Task: estimate the HSE06 + SOC result for sample 4 of the B-doped amorphous Ti0.50(Si,Ge)0.50 contact on Si0.5Ge0.5 (dopant replacing Si at film site 8, next to 6 Ti and 2 Si).
Answer: segregation energy from the bulk -0.31 eV and shift of the electron barrier -0.03 eV